Calculated properties

With r2SCAN+rVV10, we obtain for (tert-butyl)phosphine adsorbed on amorphous Si3N4 with 4.3×10¹⁴ cm⁻² NH2 and 4.3×10¹⁴ cm⁻² NH (1.16 nm² supercell) (remark: one patch of a glass that a learned potential made; the slab has a lower form) a closest P···H contact, P of the molecule to H of the surface of 2.58 Å and a total Bader charge of the adsorbed molecule of 0.01 e.
Calculations on PCl3 adsorbed on Ge(100)-2×1:H, with a single H on every dimer atom (1.28 nm² supercell) with r2SCAN+rVV10 yield a closest P···H contact, P of the molecule to H of the surface of 2.54 Å.